Calculated properties

magnesium zinc sulfide MgZn$_{5}$S$_{6}$ in C222, #21, under uniaxial strain of -2% in the [001] direction by M05 => theoretical direct band gap 4.425 eV, median energy of optical excitations 8.624 eV